Computed values

Within r²SCAN, BaBi₂Ga₂O₇ (space group C2, no. 5) is found to have a magnitude of CQ(Bi) of 507 MHz, a highest Bi NQR frequency of 84.4 MHz, a gallium electric field gradient (Vzz) of 3.77 ×10²¹ V/m², an asymmetry parameter η of the Ga EFG tensor of 0.48, a magnitude of CQ(Ga) of 15.6 MHz and a highest Ga NQR frequency of 8.09 MHz.
CaCu₃Al₂ (space group Cmmm, no. 65) was studied in r²SCAN, where its magnitude of CQ(Al) equals 4.20 MHz and its highest Al NQR frequency equals 1.19 MHz.
Sr₂Pd₃Sn₄Ge (space group P4̄m2, no. 115) was studied in r²SCAN, where its magnitude of CQ(Ge) equals 47.3 MHz and its highest Ge NQR frequency equals 7.89 MHz.
Sr3CoTaO7 (space group Fmm2) was studied in r2SCAN+U, where its magnitude of CQ(Ta) equals 983 MHz and its highest Ta NQR frequency equals 209 MHz.